According to revTPSS, monoclinic tantalum chloride TaCl₅ (C2/m, #12) (remark: it relaxed far from the starting structure) has a formation enthalpy of -1.35 eV atom⁻¹. Measurements on TaCl5 (C2/m) find a formation enthalpy of -860.4 kJ/mol (298 K).